Crystal & Space group & Method & Density [g/cm³] & Mean distance to the nearest neighbour [Å] & Lattice constant a [Å] & Lattice constant c [Å] & Mean distance from the Ni site to its first shell of neighbours [Å] \\
\hline
tetragonal Ni$_5$Sn$_2$ & P4/mmm, tetragonal & DFT-PBEsol & 9.149 & 2.558 & 3.673 & 7.144 & 2.578 \\